chromium gallium carbide MAX phase (space group P6$_3$/mmc), substitutional Au impurity at the Ga site, 1-in-8 replacement | HISS | mean density of states in a window of roughly ±0.4 eV centred on E$_F$: 0.260 states/eV per atom | degree of spin polarisation around E$_F$: -21.30 % | total magnetic moment per cell: 37.51 μB | highest spin moment of any atom: 2.530 μB
NiPdCo$_3$(11$\bar{2}$0) surface (space group R3m), film 7.6 angstroms in thickness | PBEsol | mean density of states in a window of roughly ±0.2 eV centred on E$_F$: 1.094 states/eV per atom | degree of spin polarisation around E$_F$: -71.73 % | highest spin moment of any atom: 1.975 μB
Co$_7$Fe (space group P$\bar{6}$m2), substitutional Al impurity at the Co site (site 3 of 4), dopant: Al, 14.3% | HSE06 (remark: doubtful: the run may have ended in a false, metastable or unconverged electronic or spin state) | mean density of states in a window of roughly ±0.4 eV centred on E$_F$: 0.265 states/eV per atom | degree of spin polarisation around E$_F$: -16.07 % | total magnetic moment per cell: 14.71 μB | highest spin moment of any atom: 3.193 μB
Nb6MoCr (space group I4/mmm), (100) surface, 11.3 Å film | HSE06 | calculated band gap: 0.0 eV
In$_2$Ag$_6$Au$_3$ (space group C2/m) | PET-OMAD-S (machine-learned potential) (remark: without LO-TO splitting) | highest phonon wavenumber at q = 0 (without LO–TO splitting): 155 cm^-1
PtCaP(11$\bar{2}$0) surface (space group P$\bar{6}$m2), film 10.0 angstroms in thickness | HSE06 (remark: doubtful: it includes the strain energy of another functional's geometry) | E$_{surf}$: 1.2 J/m^2
θ-aluminium oxide (space group C2/m), substitutional As impurity at the Al site (4-fold site), 1-in-16 replacement | HSE06 | calculated maximum bandgap in the neighbourhood of the Fermi energy: 4.626 eV | calculated energy of the lowest unoccupied state relative to the highest occupied state: 4.626 eV; vs experiment: undoped Al2O3 (θ, C2/m): band gap = 7.4 eV
In$_3$RhIr$_2$Ti$_2$Zr (space group Amm2) | r2SCAN | V/N: 18 Å³/atom
Au$_3$Pt(110) surface (space group Pmmm), film 4.6 angstroms in thickness | EAM (force field) | E$_{surf}$: 0.5 J/m^2
Zr$_2$HfCN$_2$ (space group I4/mmm), substitutional O impurity at the C site, 1-in-5 replacement | LAK | mean density of states in a window of roughly ±0.4 eV centred on E$_F$: 0.291 states/eV per atom
CsPO2H2 (space group Pnma), (100) surface, 12.7 Å film | HSE06 | E$_{vac}$ − E$_{VBM}$: 6.6 eV
Pd$_6$BaSi$_4$ (space group P$\bar{6}$m2), neutral missing Si atom (9-fold site), 33-atom simulation cell | r2SCAN+D3(BJ)+SOC | mean density of states in a window of roughly ±0.4 eV centred on E$_F$: 0.369 states/eV per atom
Pd$_2$Nb, (010) film, thickness ~10 Å, Pt replacing the outermost Pd atoms | PBEsol | mean density of states in a window of roughly ±0.2 eV centred on E$_F$: 0.901 states/eV per atom
rock-salt scandium monoselenide (space group Fm$\bar{3}$m), substitutional Bi impurity at the Sc site, 1-in-16 replacement | r2SCAN-L | mean density of states in a window of roughly ±0.4 eV centred on E$_F$: 0.697 states/eV per atom
Ga$_3$PSb$_2$ (space group R3), substitutional Ge impurity at the Ga site (site 3 of 4), 1-in-24 replacement | SevenNet-0+D3(BJ) (machine-learned potential) | ΔE$_{sub}$: 0.5 eV
Na$_5$HCl$_2$F$_2$ (space group C2/m) | HSE06 | calculated band gap: 5.1 eV